Computed values

- BiIrSe (P213): r2SCAN density 12.49 g/cm³, energy above competing phases -73 meV/atom, cohesive energy 4.30 eV/atom [experiment: density 12.82 g/cm³ (pyrite type, 298 K, ordered, X-ray density)]
- orthorhombic barium copper oxide BaCu3O4 (Cmmm): r2SCAN+rVV10 density 5.55 g/cm³, energy above competing phases 25 meV/atom, cohesive energy 4.58 eV/atom
- triclinic indium hafnium oxide In2Hf5O13 (P1): PBE density 9.27 g/cm³, energy above competing phases 63 meV/atom, cohesive energy 6.79 eV/atom
- tetragonal lithium thallium gallium oxide LiTl4GaO4 (I-4): r2SCAN density 8.39 g/cm³, energy above competing phases 112 meV/atom, cohesive energy 3.58 eV/atom
- RbAgSe (P4/nmm): r2SCAN density 5.33 g/cm³, energy above competing phases 15 meV/atom, cohesive energy 2.83 eV/atom
- cubic PtZnGa intermetallic (F-43m): r2SCAN density 10.61 g/cm³, energy above competing phases 35 meV/atom, cohesive energy 3.87 eV/atom, states at Fermi level 0.37 per eV per atom
- CoBe4Al (F-43m): PBE density 3.82 g/cm³, energy above competing phases -125 meV/atom, cohesive energy 4.24 eV/atom
- tetragonal cesium mercury aluminum fluoride CsHg2AlF6 (P4_2/mmc): r2SCAN density 6.61 g/cm³, cohesive energy 3.75 eV/atom
- HoThSe2 (R-3m): r2SCAN density 9.32 g/cm³, states at Fermi level 0.571 per eV per atom
- rhombohedral palladium iridium telluride Pd2IrTe4 (R-3m): r2SCAN+rVV10 density 9.33 g/cm³, energy above competing phases 59 meV/atom, cohesive energy 4.09 eV/atom, states at Fermi level 0.52 per eV per atom
- hexagonal yttrium hydride YH3 (P6_3): r2SCAN density 3.99 g/cm³, energy above competing phases -73 meV/atom, cohesive energy 3.50 eV/atom [experiment: YH3 (hexagonal, P-3c1): density 3.946 g/cm³]
- monoclinic rubidium copper mercury bromide Rb2CuHgBr6 (P2_1/c): r2SCAN+rVV10 density 4.86 g/cm³, energy above competing phases 14 meV/atom, cohesive energy 2.64 eV/atom
- hexagonal Ta2Mn3Fe intermetallic (P6_3/mmc): r2SCAN density 11.87 g/cm³, cohesive energy 5.13 eV/atom, states at Fermi level 0.723 per eV per atom
- hexagonal tantalum osmium boride TaOsB (P-62m): PBE density 16.83 g/cm³, energy above competing phases 70 meV/atom, cohesive energy 8.08 eV/atom, states at Fermi level 0.66 per eV per atom
- AcSnN (C2/m): r2SCAN+rVV10 density 8.15 g/cm³, energy above competing phases 5 meV/atom, cohesive energy 4.93 eV/atom, states at Fermi level 0.10 per eV per atom
- hexagonal AlAsO3 (P6_322): r2SCAN+rVV10 density 4.04 g/cm³, energy above competing phases 0 meV/atom, cohesive energy 5.41 eV/atom
- triclinic silver niobium oxide Ag2Nb4O11 (P-1): r2SCAN density 5.59 g/cm³, cohesive energy 6.07 eV/atom
- trigonal lanthanum iridium iodide LaIrI (P-3m1): HSE06+D3 density 8.42 g/cm³
- rhombohedral cobalt phosphide Co9P (R32): r2SCAN density 8.62 g/cm³, energy above competing phases 120 meV/atom, cohesive energy 4.61 eV/atom, states at Fermi level 0.87 per eV per atom
- Ni2BeGe (Fm-3m): r2SCAN density 7.88 g/cm³, energy above competing phases 82 meV/atom, cohesive energy 4.53 eV/atom, states at Fermi level 0.42 per eV per atom
- cubic La2AgAl intermetallic (Fm-3m): PBE density 6.05 g/cm³, energy above competing phases 50 meV/atom, cohesive energy 3.89 eV/atom, states at Fermi level 1.25 per eV per atom
- tetragonal osmium vanadium oxide OsV2O6 (P-42_1m): r2SCAN density 7.10 g/cm³, cohesive energy 5.94 eV/atom, states at Fermi level 0.12 per eV per atom
- tetragonal chromium fluoride CrF2 (I4/mmm): r2SCAN density 0.64 g/cm³, energy above competing phases 242 meV/atom, cohesive energy 4.27 eV/atom [experiment: CrF2 (P21/c): density 3.79 g/cm³ (298 K), cohesive energy 4.75 eV per atom (heats of formation)]
- cubic cesium silver molybdenum chloride Cs2AgMoCl6 (Fm-3m): r2SCAN density 4.04 g/cm³, energy above competing phases -11 meV/atom, cohesive energy 3.37 eV/atom